capacitor stack at 0 V (film: wurtzite AlN (0001), both electrodes: Ru (0001)), 8 cation planes thick, hcp Ru strained to fit the film, abrupt single-domain model, with 1/3 N removed for each outermost cation at its top interface, polarized away from the top interface / RPBE on r²SCAN+rVV10 geometries (remark: not checked against measurements; includes any change in the interface's reconstruction) / energy change from the stoichiometric interface (relative to N2 at 0 K, uncorrected) 2.09 eV per N removed
a shorted capacitor of wurtzite Al0.67Sc0.33N (0001) between Ru(0001) electrodes, 8 cation planes thick, ordered alloy with zigzag chains of the rarer cation, hcp Ru strained to fit the film, abrupt single-domain model, with 1/3 N removed for each outermost cation at its top interface, polarized toward the top interface / RPBE on r²SCAN+rVV10 geometries (remark: not checked against measurements; includes any change in the interface's reconstruction) / energy change from the stoichiometric interface (relative to N2 at 0 K, uncorrected) 2.16 eV per N removed
wurtzite AlN(0001) capacitor with short-circuited Pt(111) electrodes, 8 cation planes thick, fcc Pt strained to fit the film, abrupt single-domain model, with 1/3 N removed for each outermost cation at its top interface, polarized toward the top interface / PBEsol on r²SCAN+rVV10 geometries (remark: not checked against measurements; an electrode reconstructed; an electrode reconstructed in the reference capacitor; includes any change in the interface's reconstruction) / energy change from the stoichiometric interface (relative to N2 at 0 K, uncorrected) 2.88 eV per N removed
wurtzite Al₀.₆₇Sc₀.₃₃N(0001) capacitor with short-circuited W(110) electrodes, 8 cation planes thick, ordered alloy with zigzag chains of the rarer cation, bcc W strained to fit the film, abrupt single-domain model, with 1/3 N removed for each outermost cation at its top interface, polarized toward the top interface / r²SCAN+rVV10 (remark: not checked against measurements; includes any change in the interface's reconstruction) / energy change from the stoichiometric interface (relative to N2 at 0 K, uncorrected) 3.11 eV per N removed